We ran r2SCAN+rVV10 on the etch step (*N)2(*NH)SiF + HF(g) + HF(g) → (*N)2SiF2···*NH2 + HF(g) (HF adding across the Si-N back bond (to *NH), with a second HF as the proton's relay) on amorphous Si3N4 with 4.3 F and 4.3 NH per nm² (at the Si that starts bonded to F at 1.59, N at 1.69, N at 1.80 and N at 1.84 Å, 1.16 nm² cell) (remark: its edge-sharing tetrahedra may be unusually reactive; one patch of a glass that a learned potential made; one site of one small amorphous model; other bonds change too; the surface is metastable, as it has a lower form) and found that its ΔZPE of reaction (isolated reactants to isolated products) is 0.15 eV. When the reaction Ru(tmm)(CO)3(g) + 4 O3(g) → Ru(s) + 5 CO2(g) + 2 CO(g) + 3 H2O(g) (tmm: trimethylenemethane) is calculated with ωB97M(2) with measured sublimation enthalpies (remark: the same calculation in ωB97M-V missed its lab check), the ΔH_rxn(298 K) is -32.70 eV. When a single nitrogen atom on the (211) face of tungsten is calculated with PBEsol (remark: the same calculation in r2SCAN+rVV10 missed its lab check on barriers), the activation energy for adatom hopping along the easiest direction is 0.829 eV and the adatom migration barrier for hopping in the second most favourable direction is 1.163 eV. When a Si-site vacancy close to the SiO₂/Si₀.₂₅Ge₀.₇₅(001) interface with relaxed Si₀.₂₅Ge₀.₇₅ (layer: amorphous SiO₂, distance from interface 1: 0.2 Å, bonded atoms: 2 O + 2 Si) is calculated with HISS (remark: one site in one model; the defect moves or rebonds away from this site; includes a wider rearrangement of the stack; not converged with the cell's size; the same calculation in HSE06 missed its lab check), the Hubbard U of the defect level, U_eff, with q = -1 as the middle charge state is -0.05 eV.